compound, space group, case, theory, remark, substitution energy [eV]
PNO, P32, "As substituting for P, 1 in 18", SevenNet-0+D3(BJ) (machine-learned potential), doubtful: the cell isn't fully relaxed, 3.27
HgCaSrP2, #36, "sodium atom occupying a strontium lattice site (Na_Sr), substituted fraction x = 1/6", HSE, doubtful: it includes the strain energy of another functional's geometry, 2.52
Al2In, #164, "germanium atom occupying an aluminum lattice site (Ge_Al), substituted fraction x = 1/18", r²SCAN, "doubtful: the k-mesh, or the interpolation on it, may be too coarse", 0.29
Na2H4NiSe2O10, #2, "phosphorus atom occupying an oxygen lattice site (P_O) (site 4 of 5), substituted fraction x = 1/20", r²SCAN, -, 4.62
AuSr2Ge3, #69, "zinc atom occupying a gold lattice site (Zn_Au), substituted fraction x = 1/4", GGA-PBEsol, -, 0.87
SrRhCoSi2, I-4m2, "Sn substituting for Si, 1 in 10", HSE, -, 0.98
TiTaNbMo6, Fmm2, "Zr substituting for Nb, 1 in 4", r²SCAN, -, 0.68
PtTa, #129, "palladium atom occupying a platinum lattice site (Pd_Pt), substituted fraction x = 1/16", r²SCAN, -, 0.53